Computed values

crystal  symmetry  case  method  result
HoSe2  P4/nmm  (111) surface, ending in Ho over Se  r2SCAN  work function Φ 4.73 eV
CoPt0.75Sn0.25F6  R-3  randomly mixed alloy  r²SCAN+U  mean abs. μ_spin in Co spheres 2.64 μ_B